Computed values

LiCa6Ni5N6 [P2/m]
functional: DFT (r2SCAN)
largest atomic magnetic moment: 0.70 μ_B
magnetisation μ0M: 0.00 T
min(E_non-FM) − EFM: -21 meV per magnetic atom

ramsdellite manganese dioxide
functional: r²SCAN+U
shear modulus of elasticity: 84 GPa
Young's modulus: 211 GPa

Ba₂SbI [R3̄m, no. 166]
functional: DFT (r2SCAN)
magnetic moment: 0.0 μB/atom

YCu₃Ge₂ [P4/nmm, no. 129]
functional: DFT (r2SCAN)
volumetric mass density: 7.43 g/cm³
energy relative to competing phases: 11 meV atom⁻¹
cohesive energy: 4.38 eV/atom
D(EF): 0.26 per eV per atom